Simulation summary

- Ni(CO)3 + H2 → NiH2(CO)3 (gas phase, oxidative addition): transition-state theory with Eckart tunneling on PBE0-D3(BJ)//ωB97X-D3(BJ) (remark: the same calculation in ωB97M-V missed its lab check on rates; may be far slower at low pressure) log10 k at 100 °C (high-pressure limit, k in cm³ molecule⁻¹ s⁻¹) -32.2, log10 k at 200 °C (high-pressure limit, k in cm³ molecule⁻¹ s⁻¹) -27.9, log10 k at 300 °C (high-pressure limit, k in cm³ molecule⁻¹ s⁻¹) -25.0, log10 k at 400 °C (high-pressure limit, k in cm³ molecule⁻¹ s⁻¹) -23.0
- gas-phase reaction Al(CH3CH(CH3)O)(CH3)2 + Si(OCH3)(OSiH3)3 → Al(OSi(OSiH3)3)(CH3CH(CH3)O)(CH3) + C2H6, second reactant: a molecular model of a methoxy group; surface modeled: silica: transition-state theory with Eckart tunneling on r2SCAN-D4//ωB97X-D3(BJ) (remark: not checked against measurements) log10 k at 100 °C (high-pressure limit, k in cm³ molecule⁻¹ s⁻¹) -37.2, log10 k at 200 °C (high-pressure limit, k in cm³ molecule⁻¹ s⁻¹) -33.3, log10 k at 300 °C (high-pressure limit, k in cm³ molecule⁻¹ s⁻¹) -30.6, log10 k at 400 °C (high-pressure limit, k in cm³ molecule⁻¹ s⁻¹) -28.7
- gas-phase ligand exchange Ir(acac)(cod) + BH3 → IrH(cod) + BH2OC(CH3)(CHC(CH3)(O)), acac: acetylacetonate, cod: 1,5-cyclooctadiene: transition-state theory with Eckart tunneling on ωB97M-V//ωB97X-D3(BJ) (remark: not checked against measurements; overstated, as the saddle lies below the reactants; the pair may be trapped as a complex) log10 k at 100 °C (high-pressure limit, k in cm³ molecule⁻¹ s⁻¹) -10.3, log10 k at 200 °C (high-pressure limit, k in cm³ molecule⁻¹ s⁻¹) -10.0, log10 k at 300 °C (high-pressure limit, k in cm³ molecule⁻¹ s⁻¹) -10.3, log10 k at 400 °C (high-pressure limit, k in cm³ molecule⁻¹ s⁻¹) -10.7
- the gas-phase oxidative addition Ru(cymene) + H2O → RuH(cymene)(OH), cymene: p-cymene: transition-state theory with Eckart tunneling on r2SCAN-D4//ωB97X-D3(BJ) (ωB97X-V for some structures) (remark: the same calculation in ωB97M-V missed its lab check on rates; needs a change of spin, so may be far slower; may be far slower at low pressure) common logarithm of the limiting high-pressure second-order rate constant in cm³/(molecule·s) at 100 °C via the triplet pathway -12.8, common logarithm of the limiting high-pressure second-order rate constant in cm³/(molecule·s) at 200 °C via the triplet pathway -12.9, common logarithm of the limiting high-pressure second-order rate constant in cm³/(molecule·s) at 300 °C via the triplet pathway -13.0, common logarithm of the limiting high-pressure second-order rate constant in cm³/(molecule·s) at 400 °C via the triplet pathway -13.0
- gas-phase reaction HfCp2Cl2 + SiH3NHSiH3 → Hf(N(SiH3)2)CpCl2 + CpH, second reactant: a molecular model of an imide bridge; surface modeled: silicon nitride: transition-state theory with Eckart tunneling on PW6B95-D3(BJ)//ωB97X-D3(BJ) (remark: not checked against measurements) log10 k at 100 °C (high-pressure limit, k in cm³ molecule⁻¹ s⁻¹) -33.4, log10 k at 200 °C (high-pressure limit, k in cm³ molecule⁻¹ s⁻¹) -29.9, log10 k at 300 °C (high-pressure limit, k in cm³ molecule⁻¹ s⁻¹) -27.5, log10 k at 400 °C (high-pressure limit, k in cm³ molecule⁻¹ s⁻¹) -25.8
- gas-phase reaction HfCpCl3 + SiH(OSiH3)3 → Hf(Si(OSiH3)3)CpCl2 + HCl, second reactant: a molecular model of a hydride; surface modeled: silica: transition-state theory with Eckart tunneling on ωB97M-V//ωB97X-D3(BJ) (remark: not checked against measurements; another of the model's groups binds in the highest saddle, which may lie too low) log10 k at 100 °C (high-pressure limit, k in cm³ molecule⁻¹ s⁻¹) -46.2, log10 k at 200 °C (high-pressure limit, k in cm³ molecule⁻¹ s⁻¹) -40.0, log10 k at 300 °C (high-pressure limit, k in cm³ molecule⁻¹ s⁻¹) -35.9, log10 k at 400 °C (high-pressure limit, k in cm³ molecule⁻¹ s⁻¹) -33.0
- gas-phase reaction MoOF4 + SiH3NHSiH3 → MoO(N(SiH3)2)F3 + HF, second reactant: a molecular model of an imide bridge; surface modeled: silicon nitride: transition-state theory with Eckart tunneling on PW6B95-D3(BJ)//ωB97X-D3(BJ) (ωB97X-V for some structures) (remark: not checked against measurements) log10 k at 100 °C (high-pressure limit, k in cm³ molecule⁻¹ s⁻¹) -22.0, log10 k at 200 °C (high-pressure limit, k in cm³ molecule⁻¹ s⁻¹) -20.6, log10 k at 300 °C (high-pressure limit, k in cm³ molecule⁻¹ s⁻¹) -19.7, log10 k at 400 °C (high-pressure limit, k in cm³ molecule⁻¹ s⁻¹) -18.9
- gas-phase oxidative addition Ru(CH3)Cp(CO) + SiH2Cl2 → Ru(SiH2Cl)(CH3)CpCl(CO): transition-state theory with Eckart tunneling on PBE0-D3(BJ)//ωB97X-D3(BJ) (remark: the same calculation in ωB97M-V missed its lab check on rates; part of the path wasn't followed, so the barrier may be higher; overstated, as the saddle lies below the reactants; may be far slower at low pressure; the pair may be trapped as a complex) log10 k at 100 °C (high-pressure limit, k in cm³ molecule⁻¹ s⁻¹) -9.8, log10 k at 200 °C (high-pressure limit, k in cm³ molecule⁻¹ s⁻¹) -10.8, log10 k at 300 °C (high-pressure limit, k in cm³ molecule⁻¹ s⁻¹) -11.7, log10 k at 400 °C (high-pressure limit, k in cm³ molecule⁻¹ s⁻¹) -12.3